[HSE06] Hf1 In5 Pt1 in No. 123: E_form = -0.28 eV atom⁻¹
[LDA] CoRhPtNi in Pmmm: theoretical E_gap = 0.00 eV
[PBEsol] Rb1 Sc5 Te8 in No. 12, ε_[100] = +2%, uniaxial: V/N = 30.7 Å3/atom
[optPBE-vdW] Cu1 Ni5 P1 in No. 123: V/N = 11.6 Å3/atom
[r²SCAN-L] Hf1 Mo2 S8 in No. 12: near-Fermi-level density of states (DOS, window half-width ≈ 0.4 eV) = 0.210 states/eV per atom
[HSE06] O2 S1 Sb1 Zr4 in No. 187, applied [0001]–[11̄00] shear of +2.25%: near-Fermi-level density of states (DOS, window half-width ≈ 0.2 eV) = 0.362 states/eV per atom, strain-induced change in total energy = 2.023 meV/atom, shearing stress = 1.828 GPa
[LDA] C8H8N2O2 in C2/c, at 3 GPa: theoretical E_gap = 2.26 eV
[r2SCAN] niobium gallium carbide MAX phase in No. 194, ε = +1% along [0001], all other strain components zero: near-Fermi-level density of states (DOS, window half-width ≈ 0.2 eV) = 0.419 states/eV per atom, strain-induced change in total energy = 1.311 meV/atom, uniaxial stress σ (positive in tension) = 2.889 GPa